Calculated properties

Q: What does r2SCAN+rVV10 give for a short-circuited metal-insulator-metal stack (metal: W(110), insulator: wurtzite Al0.67Sc0.33N(0001)) (8 cation planes thick, ordered alloy with zigzag chains of the rarer cation, bcc W strained to fit the film, abrupt single-domain model, with 1/3 N added for each outermost cation at its top interface, polarized away from the top interface, planes counted from the interface that the polarization points away from) (remark: not checked against measurements)?
A: The DOS at the Fermi level in cation layer 1 is 0.025 per eV per cation, the DOS at the Fermi level in cation layer 2 is 0.0032 per eV per cation, the DOS at the Fermi level in cation layer 3 is 0.00028 per eV per cation, the DOS at the Fermi level in cation layer 4 is 8.6e-05 per eV per cation, the DOS at the Fermi level in cation layer 5 is 0.00023 per eV per cation and the DOS at the Fermi level in cation layer 6 is 0.0012 per eV per cation.